Computed values

crystal; space group; case; functional; result
La4Mg7Ge6; C2/m; (001) surface; r²SCAN; work function Φ 2.8 eV
potassium trimolybdate; C2/c; -; an optimally tuned hybrid (PBE-based); "tuned short-range Hartree–Fock exchange fraction 20.4 %; Wannier spread Ω of the orbital used for tuning 1.10 Å²"
LaMg2TaO6; Pc; -; r²SCAN; ΔHf -3.2 eV atom⁻¹
CaPbI4; C2/m; -; HSE06; computed electronic band gap 3.4 eV